DFT results

Crystal & Space group & System & Method & Remark & Result \\
\hline
Pd$_{2}$Si$_{5}$GeP$_{4}$ & P1, #1 & - & PBEsol & - & average volume per atom 17 Å³/atom \\
SrNi4Cu8 & C2/m & - & LDA & - & mean density of states in a window of roughly ±0.4 eV centred on E$_{F}$ 0.610 states/eV per atom \\
Rh$_{3}$Ga$_{2}$Al$_{2}$ & R$\bar{3}$m, #166 & (0001) slab, 20.2 Å film & HSE06 & doubtful: it includes the strain energy of another functional's geometry & surface energy σ 1.3 J/m² \\
Sr$_{3}$V$_{2}$O$_{5}$H$_{2}$ & Immm, #71 & - & r2SCAN+D3(BJ) & not the ground state & mean density of states in a window of roughly ±0.4 eV centred on E$_{F}$ 0.187 states/eV per atom; DOS spin polarization near E$_{F}$ 99.43 %; largest atomic spin magnetic moment 1.469 Bohr magnetons \\
c-Zr3N4 & I-43d & Re substituting for Zr, 1 in 12 & BEEF-vdW & - & substitutional energy 5.5 eV \\
Al$_{5}$InGa$_{2}$Sb$_{4}$As$_{4}$ & P1, #1 & - & HSE06 & - & mean In–neighbor distance (4 nearest neighbors) 2.684 Å \\
YSc$_{2}$GaN$_{4}$ & Pm, #6 & - & LAK & - & calculated maximum gap around the Fermi energy 2.398 eV; calculated ε(lowest unoccupied) − ε(highest occupied) 2.398 eV \\
Cd$_{5}$ZnS$_{3}$Se$_{3}$ & Pm, #6 & neutral Cd self-interstitial, 24-atom cell, from the pure elements & WC & doubtful: it includes the strain energy of another functional's geometry & E$_{f}$ 2.2 eV \\
Mg$_{4}$AgCu & I422, #97 & (1 0 0) slab, 6.5 Å film & r2SCAN+rVV10 & - & electron work function 3.4 eV \\
Ga$_{5}$PSb$_{4}$ & Imm2, #44 & (1 0 0) slab, 8.5 Å film & LDA & - & E$_{vac}$ − E$_{CBM}$ 4.2 eV \\
LaRu & P6$_{3}$/mmc, #194 & - & r2SCAN & - & unit-cell edge length a 4.934 Å; unit cell dimension c 4.843 Å; volumetric mass density 7.806 g/cm³; average distance from each atom to its closest neighbor 2.758 Å; minimum interatomic distance 2.422 Å \\
MgC2 & P42/mnm & Ba substituting for Mg, 1 in 8 & HSE06 & - & substitutional energy 1.0 eV \\
TiSn2PtS8 & P-3m1 & In substituting for Sn, 1 in 6 & MACE-MPA-0+D3(BJ) (machine-learned potential) & - & substitutional energy 0.3 eV \\
Na3Pb2Cl8 & P-1 & - & PBEsol & - & calculated E$_{gap}$ 0.0 eV \\
A15 Mo$_{3}$Sn & - & Ta on the Sn site, 1 in 8 & HISS & - & mean density of states in a window of roughly ±0.4 eV centred on E$_{F}$ 0.442 states/eV per atom \\
RbClF & I4/mmm, #139 & - & PBEsol & - & Hill shear modulus 9.35 GPa; Hill Young's modulus E$_{H}$ 24.62 GPa; C11 34.36 GPa; C12 16.48 GPa; C13 10.28 GPa \\